Simulation summary

AlMgH5 in #20 / r2SCAN meta-GGA / nearest neighbours (Al–H): 1.67 Å / nearest neighbours (Mg–H): 1.84 Å
C7H14NNaO9P2 in #2 / r2SCAN+rVV10 / hole mass (at 27° from the normal to the ac plane): 5.0 m_e / hole mass (at 12° from [1−11]): 20 m_e / hole mass (at 24° from a): 29 m_e
Y2GeBr2 in #166 / r2SCAN + spin-orbit coupling / r2SCAN gap with the coupling: 0.32 eV
ZnBa5I4 in #87 / r2SCAN+rVV10 / quadrupole coupling size (I): 44.4 MHz / highest NQR line (I): 12.1 MHz
RhYCa2Sr in #123 / r2SCAN meta-GGA / colour CIELAB (L*): 78 / colour CIELAB (a*): 0.00 / colour CIELAB (b*): 0.00 / colour CIELAB (C*): 1
BaNaP in #189 / r2SCAN+rVV10 / mean Bader basin volume (Na): 10.4 Å³ / mean Bader basin volume (Ba): 29.8 Å³ / mean Bader basin volume (P): 43.9 Å³
Cu3TiP4O16 in #6 / r2SCAN meta-GGA / gap slope with pressure: 37.8 meV/GPa / calculated gap slope with log volume: -1.41 eV / calculated least direct gap slope with log volume: 0.89 eV / hydrostatic bulk modulus: 37.2 GPa
KMn2Cl6 in C2/m / r2SCAN+U+rVV10 shifted to the HSE06 gap / refractive index at long wavelengths: 2.46 / electronic permittivity: 6.07 / refractive index at 589 nm: 1.92 / birefringence at long wavelengths: 1.426 / birefringence at 589 nm: 0.598 / onset of direct absorption at 1 per μm: 0.70 eV
Co2CaSi3 in #63 / r2SCAN meta-GGA / electrons per atom (filled shells, Co 3d): 8.1 / band centre from the Fermi level (filled shells, Co 3d): -2.32 eV / electrons per atom (filled shells, Si 3p): 3.1 / band centre from the Fermi level (filled shells, Si 3p): -4.52 eV
Rh2Sb in #225 / r2SCAN meta-GGA / formation energy: -0.37 eV/atom
C13H9BrF3N in P21/m / r2SCAN+rVV10 / mean Bader basin volume (C): 8.9 Å³ / mean Bader basin volume (H): 6.3 Å³ / mean Bader basin volume (N): 14.9 Å³ / mean Bader basin volume (Br): 34.3 Å³ / mean Bader basin volume (F): 15.6 Å³
Ni3FeCa2As4 in #115 / r2SCAN meta-GGA / mean Bader charge (Ca): 1.41 e / mean Bader charge (Fe): 0.48 e / mean Bader charge (Ni): -0.16 e / mean Bader charge (As): -0.71 e
Ga2Mg6N in #225 / r2SCAN meta-GGA / states at the Fermi level: 0.39 per eV per atom
In4Co2La3 in #174 / r2SCAN meta-GGA / elastic constant (C11): 97.3 GPa / elastic constant (C12): 37.5 GPa / elastic constant (C13): 53.1 GPa / elastic constant (C33): 74.8 GPa / elastic constant (C44): 51.3 GPa
LaAu4In2 in I4/mmm / r2SCAN meta-GGA / electrons per atom (filled shells, La 5d): 2.2 / band centre from the Fermi level (filled shells, La 5d): -3.07 eV / electrons per atom (filled shells, La 4f): 0.2 / band centre from the Fermi level (filled shells, La 4f): -2.56 eV / electrons per atom (filled shells, Au 5d): 9.6 / band centre from the Fermi level (filled shells, Au 5d): -4.96 eV
CaZn7O8 in P3m1 / r2SCAN meta-GGA / gap slope with pressure: 12.9 meV/GPa / calculated gap slope with log volume: -1.76 eV / hydrostatic bulk modulus: 137 GPa